α-cristobalite SiO2(101) with a single-silanol density of 4.9 nm⁻², band of the O-H stretch of weakly hydrogen-bonded OH bonded to Si (the higher in wavenumber of 2 such; one mode per cell) at the reacting site before the step O-HfBr3* + NH3 → O-HfBr2(NH2)* + HBr (earlier: HfBr4 binds at O-H and loses Br as HBr), 1.6 nm² per periodic cell; r²SCAN+rVV10 (remark: not checked against measurements); infrared intensity (per cell, field normal to the surface) 2.5 km/mol